Simulation summary

crystal, space group, system, method, remark, result, lab value
Ca2Mg5Si8O22(OH)2, C2/m, -, r²SCAN, -, "a-axis length 9.849 angstrom; unit-cell edge length b 18.033 angstrom; unit-cell edge length c 5.280 angstrom; ∠(a, c) 104.69 degrees", -
LaRhO3, Pnma, on the r2SCAN structure, LC-ωPBE, -, calculated electronic band gap 7.71 eV, band gap 1.35 eV
BiPS4, Ibca, -, RPBE, it relaxed far from the starting structure, E_form -0.26 eV per atom, -
huanzalaite (magnesium wolframate), -, -, LDA, the highest polar mode's, frequency of the q = 0 transverse optical mode 873 cm-1, -